Calculated properties

Formula & Symmetry & Case & Theory & Heat of formation [eV per atom] \\
\hline
GeCl3F & P21/c & - & r²SCAN+D4 & -1.49 \\
copper nickel oxide CuNi4O5 & C2/m & - & r²SCAN+rVV10 & -1.11 \\
PrNiO3 & Pnma & - & DFT-PBE & -2.07 \\
MgMn6In2Ga2Sn2 & P6/mmm & - & DFT-r2SCAN & -0.08 \\
BaRhAsF & P4/nmm & - & DFT-r2SCAN & -2.16 \\
ordered Cs0.5Li0.5Br & P4/nmm & - & DFT-HSE06 & -1.81 \\
ordered Na0.5Li0.5F & I41/amd & - & DFT-r2SCAN & -3.03 \\
intermetallic Li8GdAg & P4/mmm & - & DFT-r2SCAN & -0.02 \\
manganese zirconium iodide MnZr6I12 & R-3 & - & r²SCAN+U+rVV10 & -0.93 \\
La5Pt3 & I4/mcm & - & DFT-PBE & -0.85 \\
Li5Hg2As3Se12 & I-4 & - & DFT-PBEsol & -0.45 \\
Nb4OsN3H2 & P63/mmc & non-spin-polarized & DFT-r2SCAN & -0.81 \\